[one-shot HSE06 on r2SCAN+rVV10 orbitals and geometries] a free-standing (112) film of 7 cation layers cut from tetragonal (P42/nmc) HfO2, indexed on a 3.6 × 3.6 × 5.2 Å cell, bare (remark: not checked against measurements): γ_surf (mean of both faces) = 1.52 J m⁻²